{"compound": "the gas-phase reaction Sn(NEt2)4 + H2S → Sn(NEt2)3(SH) + HNEt2", "method": "ωB97M(2)//PBE0-D3(BJ)", "remark": "not checked against measurements", "reaction enthalpy ΔHr at T = 298 K [kJ mol⁻¹]": -63.5}
{"compound": "gas-phase conversion of SiF₄ to SiF₃NHNH₂ via protonolysis by N₂H₄ with release of HF", "method": "ωB97M-V//ωB97X-D3(BJ)", "enthalpy change of the reaction at 298 K [kJ mol⁻¹]": 66.7, "Gibbs free energy of reaction at 100 °C and 1 bar [kJ mol⁻¹]": 65.5, "Gibbs free energy of reaction at 200 °C and 1 bar [kJ mol⁻¹]": 65.1, "Gibbs free energy of reaction at 300 °C and 1 bar [kJ mol⁻¹]": 64.5, "Gibbs free energy of reaction at 400 °C and 1 bar [kJ mol⁻¹]": 63.7}
{"compound": "the gas-phase reaction SiMe3(OEt) + H2O → SiMe3(OH) + EtOH", "method": "ωB97M-V//PBE0-D3(BJ)", "remark": "not checked against measurements", "reaction enthalpy ΔHr at T = 298 K [kJ mol⁻¹]": 5.5, "Gibbs free energy of reaction at 298 K and 1 bar [kJ mol⁻¹]": -1, "Gibbs free energy of reaction at 500 K and 1 bar [kJ mol⁻¹]": -7, "Gibbs free energy of reaction at 700 K and 1 bar [kJ mol⁻¹]": -14}
{"compound": "gas-phase abstraction Nb((CH3)3CN)(N(CH3)2)3 + H → Nb(CH3C(CH2)(CH3)N)(N(CH3)2)3 + H2", "method": "ωB97M-V//ωB97X-D3(BJ)", "remark": "this method missed its lab check on transition metals' reaction enthalpies", "enthalpy change of the reaction at 298 K [kJ mol⁻¹]": 3.0, "Gibbs free energy of reaction at 100 °C and 1 bar [kJ mol⁻¹]": -12.9, "Gibbs free energy of reaction at 200 °C and 1 bar [kJ mol⁻¹]": -17.2, "Gibbs free energy of reaction at 300 °C and 1 bar [kJ mol⁻¹]": -21.5, "Gibbs free energy of reaction at 400 °C and 1 bar [kJ mol⁻¹]": -25.9}
{"compound": "gas-phase reaction CHCF → CHC + F", "method": "CCSD(T)//PBE0-D3(BJ)", "remark": "not checked against measurements", "reaction enthalpy ΔrH at T = 298 K [kJ mol⁻¹]": 534.9}
{"compound": "gas-phase reaction Mg(OEt)2 → Mg(OH)(OEt) + C2H4", "method": "PBE0-D3(BJ)", "remark": "not checked against measurements", "reaction enthalpy ΔHr at T = 298 K [kJ mol⁻¹]": 66.3, "entropy change of the reaction at 298 K and 1 bar [J/(mol K)]": 164}
{"compound": "vapor-phase oxidative addition (OA) step Mo(C₆H₆)(CO)₂ + SiH₄ → MoH(C₆H₆)(SiH₃)(CO)₂", "method": "r2SCAN-D4//ωB97X-D3(BJ)", "remark": "the same calculation in ωB97M-V missed its lab check on transition metals' reaction enthalpies; the bond is only partly broken in the product", "enthalpy change of the reaction at 298 K [kJ mol⁻¹]": -134.1}
{"compound": "gas-phase reaction WCl5 + Si(NH2)4 → W(NHSi(NH2)3)Cl4 + HCl", "system": "second reactant: a molecular model of an amino group; surface modeled: silicon nitride", "method": "PW6B95-D3(BJ)//ωB97X-D3(BJ)", "remark": "not checked against measurements; the new group bends back onto the metal, which a surface may not allow; strong spin-orbit coupling is left out", "enthalpy change of the reaction at 298 K [kJ mol⁻¹]": -72.0}
{"compound": "the gas-phase protolysis Cu(acac)2 + CH3OH → Cu(CH3O)(acac) + Hacac", "system": "Hacac: acetylacetone (enol), acac: acetylacetonate", "method": "PW6B95-D3(BJ)//ωB97X-D3(BJ)", "remark": "the same calculation in ωB97M-V missed its lab check on transition metals' reaction enthalpies", "enthalpy change of the reaction at 298 K [kJ mol⁻¹]": 102.5}
{"compound": "gas-phase oxidative addition Ir(EtCp) + HCl → IrH(EtCp)Cl", "method": "PW6B95-D3(BJ)//ωB97X-D3(BJ)", "remark": "the same calculation in ωB97M-V missed its lab check on transition metals' reaction enthalpies; strong spin-orbit coupling is left out", "enthalpy change of the reaction at 298 K [kJ mol⁻¹]": -347.5}
{"compound": "gas-phase reaction Al(N(CH3)2)2(MeCp) → AlH(N(CH3)2)(MeCp) + CH3NCH2", "method": "rev-vdW-DF2//PBE0-D3(BJ)", "remark": "not checked against measurements", "reaction enthalpy ΔrH at T = 298 K [kJ mol⁻¹]": 132.1}
{"compound": "gas-phase silylation Cu(hfac)(vtms) + SiH4 → Cu(SiH3)(vtms) + Hhfac", "system": "Hhfac: hexafluoroacetylacetone (enol), hfac: hexafluoroacetylacetonate, vtms: vinyltrimethylsilane, SiC5H12", "method": "ωB97M-V//ωB97X-D3(BJ)", "remark": "not checked against measurements", "enthalpy change of the reaction at 298 K [kJ mol⁻¹]": 142.8, "Gibbs free energy of reaction at 100 °C and 1 bar [kJ mol⁻¹]": 117.4, "Gibbs free energy of reaction at 200 °C and 1 bar [kJ mol⁻¹]": 110.4, "Gibbs free energy of reaction at 300 °C and 1 bar [kJ mol⁻¹]": 103.4, "Gibbs free energy of reaction at 400 °C and 1 bar [kJ mol⁻¹]": 96.4}